Formula; Case; Theory; Remark; Energy stored in the relaxed damage [eV]
As2 Ga1 In1; As PKA, CuAu-type ordered zinc blende, 2 Ga + 2 In nearest neighbours, 144-atom supercell, 0 K, PKA ≈3° from [1-11] and 5° from the nearest bond, impact parameter 0.2 Å to the Ga atom 2.5 Å ahead along the path, single trajectory at E_PKA = 9.95 eV; DFT (r2SCAN); not checked against measurements; 4.66